Simulation summary

We ran r²SCAN molecular dynamics on the recoil ejection of Ga(OH) from the surface of GaN (10-10) bearing one OH on every topmost Ga atom and one H on every topmost N atom (kick along the outward normal to the group Ga(OH) as a whole, which has 3 Ga-N bonds to the surface and whose Ga lies 2.15 Å below the highest atom, 0.99 nm² cell at 0 K) (remark: not checked against measurements) and found that its est. post-escape outward K.E. of Ga(OH) (recoil energy 12.06 eV) is 0.75 eV and its est. post-escape outward K.E. of Ga(OH) (recoil energy 13.25 eV) is 2.29 eV.